We ran RPBE//rev-vdW-DF2 on IrF6 adsorbed on CO-precovered Ir(211) with 7.3 CO per nm² (simulation cell of 1.09 nm² in the surface plane) (remark: the same calculation in rev-vdW-DF2 missed its lab check on clean surfaces; an adsorbed state may be short-lived; the layer has a lower arrangement that the search missed; it binds differently on the clean surface) and found that its adsorption energy penalty vs. the clean surface (positive = weaker binding) is 1.01 eV.
We ran RPBE//rev-vdW-DF2 on SiH3SiH2 on silicon-terminated CoSi2(111) with a pre-existing N,N′-diisopropylacetamidinate (iPr-amd) coverage of 1.3 per nm² (1.49 nm² cell, iPr-amd: N,N'-diisopropylacetamidinate) (remark: the same calculation in rev-vdW-DF2 missed its lab check on clean surfaces; a bond is so stretched that an adsorbate may be little more than its pieces; the clean surface was searched harder than the layer; the clean surface's cell may differ in width) and found that its adsorption energy penalty vs. the clean surface (positive = weaker binding) is 1.19 eV.
When CH3CH2I adsorbed on Ru(0001) precovered with 1.9 chd per nm² (1.59 nm² cell, chd: 1,3-cyclohexadiene) is calculated with RPBE//rev-vdW-DF2 (remark: the same calculation in rev-vdW-DF2 missed its lab check on clean surfaces; the clean surface's cell may differ in width), the adsorption energy penalty vs. the clean surface (positive = weaker binding) is 0.42 eV.